Q: What does HSE06 ΔSCF on r²SCAN geometries give for Al on Si's site in HfSiO4 (I41/amd) (charge -1, atom: Hf with 8 O at 2.13 to 2.29 Å, 3.0 Å from the defect) (remark: such values missed their lab check, which had only other elements; the frozen core may make Hf's shifts 10 to 20% too large)?
A: The core-level Hf 4f binding-energy shift (relative to the perfect crystal) is -0.53 eV.

Q: What does r²SCAN ΔSCF give for the point defect Cu(i) in monoclinic HfO2 (P21/c) (charge +1, atom: Hf with 7 O at 2.09 to 2.22 Å and 1 Cu at 2.67 Å, 2.7 Å from the defect) (remark: such values missed their lab check, which had only other elements; the frozen core may make Hf's shifts 10 to 20% too large)?
A: The core-level Hf 4f binding-energy shift (relative to the perfect crystal) is 0.22 eV, the initial-state part of the Hf 4f shift (relative to the perfect crystal) is 0.31 eV and the final-state (screening) part of the Hf 4f shift (relative to the perfect crystal) is -0.09 eV.